Computed values

rhombohedral PbSrPBr in R3m, #160, +1.5% uniaxial strain along [1-100] by mBEEF → directional harmonic mean hole mass ⟨1/mh*⟩⁻¹ 0.963 mₑ
trigonal NaInHfF6 in P312, #149, +2% biaxial strain in the (10-10) plane by HSE06 (remark: doubtful) → directional harmonic mean hole mass ⟨1/mh*⟩⁻¹ 2.025 mₑ